We ran transition-state theory on rev-vdW-DF2 with r2SCAN+rVV10's prefactor on an isolated Cr adatom on single-layer MoTe2 (remark: the same calculation in r2SCAN+rVV10 missed its lab check on barriers; a closer site of lower spin may have been missed) and found that its rate per path of hopping in the easiest direction (25 °C) is 1.2e+09 s⁻¹, its rate per path of hopping in the easiest direction (100 °C) is 6.4e+09 s⁻¹, its rate per path of hopping in the easiest direction (250 °C) is 4.2e+10 s⁻¹ and its rate per path of hopping in the easiest direction (400 °C) is 1.2e+11 s⁻¹.
When C_1 on Os(0001) is calculated with transition-state theory on r2SCAN+rVV10 (remark: this method missed its lab check on barriers), the rate per path of hopping in the easiest direction (25 °C) is 0.0061 s⁻¹, the rate per path of hopping in the easiest direction (100 °C) is 7.2 s⁻¹, the rate per path of hopping in the easiest direction (250 °C) is 23000 s⁻¹ and the rate per path of hopping in the easiest direction (400 °C) is 2e+06 s⁻¹.
We ran transition-state theory on PBEsol with r2SCAN+rVV10's prefactor on a single Cl atom adsorbed on clean InAs(110) (remark: the same calculation in r2SCAN+rVV10 missed its lab check on barriers) and found that its rate per path of hopping in the easiest direction (25 °C) is 1.8e+07 s⁻¹, its rate per path of hopping in the easiest direction (100 °C) is 1.7e+08 s⁻¹, its rate per path of hopping in the easiest direction (250 °C) is 2.3e+09 s⁻¹ and its rate per path of hopping in the easiest direction (400 °C) is 9.8e+09 s⁻¹.
When an isolated Ni adatom on single-layer MoSe2 is calculated with transition-state theory on r2SCAN+rVV10 (remark: this method missed its lab check on barriers), the rate per path of hopping in the easiest direction (25 °C) is 0.00016 s⁻¹, the rate per path of hopping in the easiest direction (100 °C) is 0.33 s⁻¹, the rate per path of hopping in the easiest direction (250 °C) is 2000 s⁻¹ and the rate per path of hopping in the easiest direction (400 °C) is 260000 s⁻¹.
We ran transition-state theory on PBEsol with r2SCAN+rVV10's prefactor on a single Al adatom on bare rutile TiO2(110) (remark: the same calculation in r2SCAN+rVV10 missed its lab check on barriers; the adatom is metastable, as it's lower once it enters or rearranges the surface; depends on the slab's thickness) and found that its rate per path of hopping in the easiest direction (25 °C) is 240 s⁻¹, its rate per path of hopping in the easiest direction (100 °C) is 51000 s⁻¹, its rate per path of hopping in the easiest direction (250 °C) is 2.4e+07 s⁻¹ and its rate per path of hopping in the easiest direction (400 °C) is 7.1e+08 s⁻¹.
When a single B atom adsorbed on clean MgO(100) is calculated with transition-state theory on HSE06//r2SCAN+rVV10 with r2SCAN+rVV10's prefactor (remark: the same calculation in r2SCAN+rVV10 missed its lab check on barriers), the rate per path of hopping in the easiest direction (25 °C) is 8.4e-11 s⁻¹, the rate per path of hopping in the easiest direction (100 °C) is 3.5e-06 s⁻¹, the rate per path of hopping in the easiest direction (250 °C) is 0.67 s⁻¹ and the rate per path of hopping in the easiest direction (400 °C) is 580 s⁻¹.
We ran transition-state theory on r2SCAN+rVV10 on a single H atom adsorbed on clean InP(110) (remark: this method missed its lab check on barriers) and found that its rate per path of hopping in the easiest direction (25 °C) is 2.7e-08 s⁻¹, its rate per path of hopping in the easiest direction (100 °C) is 0.00042 s⁻¹, its rate per path of hopping in the easiest direction (250 °C) is 26 s⁻¹ and its rate per path of hopping in the easiest direction (400 °C) is 12000 s⁻¹.
When a single Cr atom adsorbed on clean GaN(10-10) is calculated with transition-state theory on rev-vdW-DF2 with r2SCAN+rVV10's prefactor (remark: the same calculation in r2SCAN+rVV10 missed its lab check on barriers; the adatom is metastable, as it's lower once it enters or rearranges the surface; assumes that the spin changes freely along the path; the prefactor is assumed, and may be tenfold off), the rate per path of hopping in the easiest direction (25 °C) is 2.4e+07 s⁻¹, the rate per path of hopping in the easiest direction (100 °C) is 3.1e+08 s⁻¹, the rate per path of hopping in the easiest direction (250 °C) is 5.8e+09 s⁻¹ and the rate per path of hopping in the easiest direction (400 °C) is 3e+10 s⁻¹.
When B_1 on Pt(100) is calculated with transition-state theory on PBEsol (remark: the same calculation in r2SCAN+rVV10 missed its lab check on barriers; the saddle lies beneath the surface; the prefactor is assumed, and may be tenfold off), the rate per path of hopping in the easiest direction (25 °C) is 1.6e-14 s⁻¹, the rate per path of hopping in the easiest direction (100 °C) is 4.4e-09 s⁻¹, the rate per path of hopping in the easiest direction (250 °C) is 0.0077 s⁻¹ and the rate per path of hopping in the easiest direction (400 °C) is 23 s⁻¹.
We ran transition-state theory on rev-vdW-DF2 with r2SCAN+rVV10's prefactor on an isolated Y atom on Ru(0001) precovered with 1 ML of fcc-site H (remark: the same calculation in r2SCAN+rVV10 missed its lab check on barriers; the adatom is metastable, as it's lower once it enters or rearranges the surface) and found that its rate per path of hopping in the easiest direction (25 °C) is 3600 s⁻¹, its rate per path of hopping in the easiest direction (100 °C) is 200000 s⁻¹, its rate per path of hopping in the easiest direction (250 °C) is 1.9e+07 s⁻¹ and its rate per path of hopping in the easiest direction (400 °C) is 2.5e+08 s⁻¹.
We ran transition-state theory on RPBE with r2SCAN+rVV10's prefactor on a single In adatom on bare TaC(100) (remark: the same calculation in r2SCAN+rVV10 missed its lab check on barriers; only a scale, as the barrier is under 3 kT) and found that its rate per path of hopping in the easiest direction (400 °C) is 5.5e+10 s⁻¹.
We ran transition-state theory on PBEsol with r2SCAN+rVV10's prefactor on atomic Na on a single PtSe2 sheet (1T polytype, isolated adatom) (remark: the same calculation in r2SCAN+rVV10 missed its lab check on barriers) and found that its rate per path of hopping in the easiest direction (25 °C) is 5.6e+10 s⁻¹ and its rate per path of hopping in the easiest direction (100 °C) is 1.2e+11 s⁻¹.